Calculated properties

compound; symmetry; system; functional; remark; result
YRhIn; P-62m; (10-10) slab, 19.2 Å thin film; DFT-r2SCAN; -; near-Fermi-level density of states (DOS, window half-width ≈ 0.2 eV) 0.617 states/eV per atom
MgTiZn2; P4/mmm; point defect Li_Zn, site fraction 1/16; DFT-r2SCAN; -; energy of substitution 0.74 eV
Hf3Zr2N5; I4/mmm; point defect O_N (next to 1 Hf and 5 Zr), site fraction 1/25; BEEF-vdW; doubtful: it includes the strain energy of another functional's geometry; energy of substitution -1.48 eV
Ca4RhPd3; P4/mmm; neutral Pd vacancy (site 2 of 3), 32-atom cell; LAK; -; near-Fermi-level density of states (DOS, window half-width ≈ 0.4 eV) 0.363 states/eV per atom
Zn2Ga2Al3; C2/m; (100) slab, 11.4 Å thin film; HSE03; doubtful: it includes the strain energy of another functional's geometry; E_surf 0.77 J/m²
Ca5Ge3O11; P-1; point defect Sn_Ge (site 2 of 3), site fraction 1/6; DFT-r2SCAN; -; energy of substitution 1.48 eV
Sr2InRh3Sn4; P-4m2; -; OFR2; -; near-Fermi-level density of states (DOS, window half-width ≈ 0.4 eV) 0.606 states/eV per atom
AgCuAl2Se4; Amm2; -; DFT-PBEsol; -; effective mass of electrons 0.10 m0